La2TiZnAs2O2 (space group P-4m2), -0.75% uniaxial strain along [100]; LDA; N(E) within ~0.2 eV of E<sub>F</sub>: 0.539 states/eV per atom
AlAg<sub>2</sub>MgBa (space group I-4m2), uniaxial [110] strain of -1%; vdW-DF-cx; N(E) within ~0.2 eV of E<sub>F</sub>: 0.547 states/eV per atom
ScCu5Sb (space group P4/mmm); PBEsol+SOC; N(E) within ~0.2 eV of E<sub>F</sub>: 0.470 states/eV per atom
Ti4Mo3 (space group Cm), +2% biaxial strain in the (010) plane, other dimensions held; PBEsol; N(E) within ~0.2 eV of E<sub>F</sub>: 1.207 states/eV per atom; strain energy: 13.86 meV per atom; average in-plane stress (σ<sub>xx</sub> + σ<sub>yy</sub>)/2 (tensile > 0): 6.702 GPa